Calculated properties

HSE06 predicts that InAgI₂ [I4/mcm, No. 140] has a calculated minimum vertical gap between the valence and conduction bands of 1.09 eV. r2SCAN gives CsGdPt6Be2 [P6/mmm] a ΔH_f of -0.69 eV atom⁻¹.